{"formula": "C₂₄H₂₄MnN₆O₈S₂", "sg": "P-1", "xc": "r²SCAN+rVV10", "magnetic moment [μB per atom]": 0.08}
{"formula": "FrVMo2O8", "sg": "P-3m1", "xc": "r²SCAN+U", "magnetic moment [μB per atom]": 0.00}